DFT results

PBEsol + defect scattering theory run on Al₂Au in No. 225, vacant Au site (Va_Au) (remark: not checked against measurements; spin-orbit coupling would change it) finished: specific residual resistivity (dilute limit) = 6.25 μΩ cm per at.%
transition-state theory with Eckart tunneling on PBE0-D3(BJ)//ωB97X-D3(BJ) run on gas-phase abstraction Ru(chd)(CO)3 + OH → Ru(cyclo[CH2CHCHCHCHCH])(CO)3 + H2O, chd: 1,3-cyclohexadiene (remark: not checked against measurements; overstated, as the saddle lies below the reactants) finished: log10 of the high-pressure-limit rate constant (cm³ molecule⁻¹ s⁻¹) at 100 °C = -10.3, log10 of the high-pressure-limit rate constant (cm³ molecule⁻¹ s⁻¹) at 200 °C = -10.7, log10 of the high-pressure-limit rate constant (cm³ molecule⁻¹ s⁻¹) at 300 °C = -11.0, log10 of the high-pressure-limit rate constant (cm³ molecule⁻¹ s⁻¹) at 400 °C = -11.2
HSE06-D3(BJ)//r2SCAN+rVV10 with a ωB97M-V cluster correction run on Si(100)-(2×1), with one H on each dimer atom, etch step (*Si)SiBr3 → *SiBr + SiBr2(g) (SiBr2 leaving; once the site has reacted with 2 HBr), 1.18 nm² cell (remark: r2SCAN+rVV10 missed its lab check on desorption; may include the relief of strain in an etched pit) finished: energy of reaction to form the isolated products = 1.68 eV, energy required to desorb the volatile reaction product = 0.55 eV
DFT-r2SCAN run on near-interfacial V_O defect with one F atom added, a-SiO₂ on a-InGaZnO₄, 3.3 Å from interface 1 on the amorphous InGaZnO₄ side (remark: one site in one model; shallow levels aren't counted) finished: stable defect charge from VBM to CBM of amorphous InGaZnO₄ = 1 e
DFT-r2SCAN run on ordered Hf₀.₅Zr₀.₅O₂ in No. 7, vacancy–F complex (Va_O–F_O), polar orthorhombic phase, Hf and Zr in alternate (001) planes, charge -3, on the O site with 2 Hf at 2.04 to 2.13 Å and 1 Zr at 2.17 Å and the O site with 2 Zr at 2.04 to 2.16 Å and 1 Hf at 2.13 Å, atom: Zr with 5 O at 2.21 to 2.75 Å, 1 F at 2.23 Å and 1 Zr at 3.04 Å, 1.7 Å from the defect finished: ground-state q_Bader(Zr) = 1.37 e, Δq_Bader(Zr) relative to the pristine bulk = -1.30 e
ωB97M-V/C-PCM//B3LYP-D4 run on the aqueous cleavage of the Si-O bond of Si(CH3)2(OH)-OSi(OH)3 (a cluster model of a low-k organosilicate) by acid hydrolysis with H3O⁺, 3 further explicit waters, etchant at 1 mol/L, associative path (remark: this method missed its lab check; in ωB97M-V/SMD it lies below a neighboring minimum, so is no barrier from that side; probably too high, as the hydronium must stay beside the bond) finished: first transition-state free energy with respect to infinitely separated reactants (silicon–oxygen bond formation and hydrogen transfer, 25 °C) = 83.3 kJ/mol
binary-encounter-Bethe (BEB) theory on Hartree-Fock orbitals with an ωB97M-V threshold run on gaseous Ru(CO)4(N2), name: tetracarbonyl(dinitrogen)ruthenium (remark: not checked against measurements; Hartree-Fock's electronic state may differ from DFT's) finished: Maxwellian-averaged ionization rate coefficient at an electron temperature of 2 eV = 6.1e-16 m³/s, Maxwellian-averaged ionization rate coefficient at an electron temperature of 3 eV = 3.6e-15 m³/s, Maxwellian-averaged ionization rate coefficient at an electron temperature of 5 eV = 2e-14 m³/s, Maxwellian-averaged ionization rate coefficient at an electron temperature of 10 eV = 1e-13 m³/s
r2SCAN+rVV10 run on antipolar orthorhombic (Pbca) HfO2 with Ca on 6.25% of the cation sites and compensating vacancies on 3.12% of the O sites, stress-free, one quasi-random Hf30Ca2O62 cell (remark: not checked against measurements) finished: ΔE relative to the polar Pca2_1 phase = -20.6 meV per formula unit
ωB97X-D3(BJ) run on gaseous Y(vinyl)Cl2⁻, doublet, anion of: dichloro(vinyl)yttrium finished: Y–C distance (center to ligand) = 2.326 Å, Y–Cl distance (center to ligand) = 2.526 Å, smallest C–Y–Cl bond angle = 112 °, maximum C–Y–Cl valence angle = 113 °, bond angle ∠(Cl–Y–Cl) = 113 °
r2SCAN with spin–orbit coupling + Boltzmann transport with a constant mean free path run on PdNiAs in No. 189, r2SCAN-relaxed structure (remark: the same calculation in r2SCAN missed its lab check) finished: ordinary Hall effect (OHE) coefficient in a weak a-axis magnetic field at 295 K (negative for electrons) = 0.825 ×10⁻¹⁰ m³/C, ordinary weak-field Hall coefficient at 295 K with the field along the c axis (negative for electron-like carriers) = -0.373 ×10⁻¹⁰ m³/C, ordinary RH at 295 K (low-field limit, directional average, negative if electron-like) = 0.426 ×10⁻¹⁰ m³/C
ωB97M-V/C-PCM//B3LYP-D4 run on oxidation of the Ge-H bond in the SiGe cluster model Ge(SiH₃)₃-H by aqueous peracetic acid, extra explicit H2O: 3, etchant: 1 mol/L, mechanism: one-step oxidation (remark: this method missed its lab check) finished: G(reactant complex) − G(separated reactants) at 25 °C = 38.0 kJ/mol, free energy of the product complex with respect to the isolated reactants at 25 °C = -321.5 kJ/mol
DD-RSH-CAM run on GaN, La on the Ga site (La_Ga) finished: maximum stable charge state = 1 e, lower limit of the stable charge states = 0.00 e
harmonic transition-state theory on RPBE//rev-vdW-DF2 run on reaction Al(CH3CH(CH2)CH3)3* → Al(CH3CH(CH2)CH3)2* + CH3CH(CH2)CH3* on Al-terminated RuAl(100) finished: log10 of the reverse rate constant in s⁻¹ at 300 °C, per site at unit coverages = 7.6, log10 of the probability of reaction per surface impingement from the gas at 300 °C = -11.0
RPBE//rev-vdW-DF2 run on SiH₃SiH₂SiH₂ adsorbate on (021)-oriented C49 TiSi₂ terminated by its Si plane (lattice constants a < c < b) (remark: the same calculation in rev-vdW-DF2 missed its lab check) finished: energy of formation from SiH₄(g) and H₂(g) = 0.03 eV
DFT-r2SCAN run on near-interface N-Si2 dangling bond in the Si₄O₅N₂/Si(001) system, 3.7 Å into the amorphous Si4O5N2 from interface 2, total charge 0, reaction: N-H → bare N + H on a nearby anion (remark: one path at one site in one model; not checked against measurements) finished: ETS − EIS = 2.95 eV, back-reaction barrier, Eb,rev = 0.37 eV, energy of reaction (final minus initial state) = 2.57 eV
PBE0-D3(BJ)//ωB97X-D3(BJ) run on gas-phase dissociative electron attachment e⁻ + Ni(EtCp)F → NiF⁻ + EtCp (remark: not checked against measurements; a ground state's spin is unsure) finished: thermochemical reaction threshold ΔE(0 K) = 2.13 eV
LC-ωPBE-D3(BJ)/SMD//B3LYP-D4 run on Si–Si oxidation in SiHF₂–SiH₃ (Si cluster model) by CH3COOOH(aq), microsolvated by 3 additional H2O, c(etchant) = 1 mol/L, oxidation in multiple steps (remark: this method missed its lab check) finished: largest free energy barrier at 25 °C measured from the reactants or any preceding minimum = 75.3 kJ/mol, log10 of the reaction rate per bond in 1/s from the Eyring equation at 25 °C with 1 M etchant = -0.4
binary-encounter-Bethe (BEB) theory on Hartree-Fock orbitals with an ωB97M-V threshold run on gaseous AuMe(NH3), name: ammine(methyl)gold (remark: not checked against measurements; Hartree-Fock's electronic state may differ from DFT's) finished: 10 eV total electron ionisation (EI) cross-section = 0.356 Å², 12 eV total electron ionisation (EI) cross-section = 0.976 Å², 15 eV total electron ionisation (EI) cross-section = 2.59 Å², 20 eV total electron ionisation (EI) cross-section = 5.29 Å², 30 eV total electron ionisation (EI) cross-section = 9.11 Å², 50 eV total electron ionisation (EI) cross-section = 12.2 Å²
HSE06 on r2SCAN geometries run on amorphous In-Ga-Zn oxide (In:Ga:Zn = 1:1:2), Zn atom (bonded to 5 O at 1.92 to 2.44 Å), defect-free, quenched sample 2 (remark: such values missed their lab check; a learned potential made the glass) finished: QCC C_Q for Zn-67 = 21.6 MHz
HISS run on C-on-Si substitutional center near the interface of SiO₂ with the polar basal planes of 4H-SiC, interface 2: SiO₂ on C-face 4H-SiC(0001̄), depth in SiC: 6.4 Å, nearest neighbors of site: 4 C (remark: one site in one model; shallow levels aren't counted) finished: energetically favored charge state across the whole 4H-SiC bandgap = 0.00 e
scalar-relativistic Hartree-Fock run on an isolated pair of neutral Si and P atoms, lowest electronic state found, relative to the separate atoms (remark: not checked against measurements) finished: interatomic potential at 0.9 Å = 86.37 eV, interatomic potential at 1 Å = 59.33 eV, interatomic potential at 1.1 Å = 40.64 eV, interatomic potential at 1.2 Å = 27.05 eV, interatomic potential at 1.3 Å = 17.14 eV, interatomic potential at 1.4 Å = 10.14 eV
DD-PBE0 run on interstitial H2O (molecular or as 2 OH) in low-density amorphous InGaZnO₄ (ρ = 4.75 g/cm³), at a site beside a void where it rests at charge 0 as two hydroxyls, with O bonded to Zn at 2.08 Å, In at 2.22 Å, Zn at 2.23 Å, and O bonded to Zn at 2.01 Å, In at 2.36 Å, In at 2.37 Å, Fermi level at the conduction band minimum, against water vapour (remark: a learned potential made the glass; not checked against measurements, and a related check on crystals missed; without dispersion; one site in one model) finished: formation energy in charge state 0 = -1.49 eV
ωB97M-V/C-PCM//B3LYP-D4 with no outer waters run on [Cu(H₂O)₆]²⁺ + C₃H₆NO₃⁻ = [Cu(C₃H₆NO₃)(H₂O)₄]⁺ + 2 H₂O (aqueous), ligand, in any protonation state: L-serinate (remark: the same calculation in ωB97M-V/SMD missed its lab check) finished: log10 K_assoc at T = 25 °C = 22.5
harmonic transition-state theory on RPBE//rev-vdW-DF2 run on elementary step CH₃C(N)NH₂* + * → CH₃C(N)NH* + H* on Co(0001) finished: log10(k1/s⁻¹), forward step, T = 200 °C = 0.4, log10(k1/s⁻¹), forward step, T = 300 °C = 2.5, log10(k1/s⁻¹), forward step, T = 400 °C = 4.0, log10 of the reverse rate constant in s⁻¹ at 300 °C, per site at unit coverages = 4.5
rev-vdW-DF2 run on Ti(NH2)I4 adsorbed on N/Ti-terminated TiN(100) finished: q_ads (Bader) = -0.95 e, adsorption-induced work function change at a coverage of one adsorbate per 1.07 nm² = 2.16 eV, highest harmonic wavenumber of the adsorbate = 3418 cm⁻¹
r2SCAN+rVV10 with PBEsol's Born charges and ε∞ run on CaTiO₃ in its perovskite form, (111) film at 0% biaxial strain, space group Pnma, pseudocubic axes a ≤ b ≤ c, single domain at 0 K and fixed strain (remark: this method missed its lab check; functionals disagree on whether it's polar; its symmetry isn't settled; r2SCAN+rVV10 overestimates undoped CaTiO3's permittivity) finished: effective dielectric constant perpendicular to the film plane over a ±1 MV/cm field range = 220, change in out-of-plane polarization from 0 to 1 MV/cm = 19.38 μC/cm², dielectric energy storage density under a field of 1 MV/cm perpendicular to the film = 6.75 J/cm³
DFT-r2SCAN run on interstitial Ru atom in OSG (SiCOH) with two methyl groups per three Si atoms, total cell charge +2, mean over cells of the lowest-energy site (remark: this method missed its lab check; the glass is a bond-switching model) finished: separation of the ruthenium atom from its closest neighbor = 2.18 Å
r2SCAN ΔSCF on r2SCAN+rVV10 geometries run on bare Cu(111) surface, C atom (bonded to 3 H and Al; one of 2 alike) of intact adsorbed AlMe3, θ = 1.14 nm⁻² (remark: its lab check passed, but had no case like this) finished: BE(C 1s) relative to the Fermi edge with single-line experimental calibration = 282.86 eV
PBEsol on HSE06 geometries run on hexagonal La2O3 in P-3m1, vacancy of La, charge -2, spin 1/2, about Cs symmetry, nucleus: La with 7 O at 2.29 to 2.93 Å, 4.86 Å from the atom with the most spin (remark: this charge is never the stable one; the state is in doubt; the isotropic part lacks core polarization) finished: ¹³⁹La isotropic hyperfine coupling constant = 19.4 MHz, lanthanum-139 axial hyperfine parameter b (with A∥ = a + 2b) = 21.7 MHz
LAK on r2SCAN geometries run on In-Ga-Zn oxide (amorphous, 2:2:1 metal atomic ratio), O atom (neighbours In at 2.06 Å (which has 5 O), In at 2.07 Å (5 O), In at 2.09 Å (5 O); 2.73 Å from the defect) at interstitial H (charge -1; as H on metal; nearest metals Zn at 1.6 Å, In at 2.3 Å, In at 2.6 Å, Ga at 3.4 Å and In at 3.6 Å) (remark: such values missed their lab check; a learned potential made the glass; usually not the lowest form at this charge) finished: ¹⁷O quadrupole coupling C_Q (eQV_zz/h) = 5.79 MHz, asymmetry parameter η of the electric field gradient tensor = 0.28
HSE06 on r2SCAN+rVV10 geometries run on monoclinic (P21/c) ZrO₂:Ce, 6.25% cation substitution, dopants in successive adjacent cation planes perpendicular to the polar phase's c direction, fully relaxed Zr₃₀Ce₂O₆₄ supercell (remark: not checked against measurements) finished: ΔE relative to the polar Pca2_1 phase = -47.8 meV per formula unit
r2SCAN+rVV10 run on noncentrosymmetric orthorhombic Pca2₁ polymorph of ZrO₂, (111) epitaxial film, in-plane biaxial strain +3% finished: effective coordination number of zirconium = 6.5, mean interatomic distance from Zr to its bonded neighbors = 2.153 Å, effective coordination number of oxygen = 3.3, mean interatomic distance from O to its bonded neighbors = 2.154 Å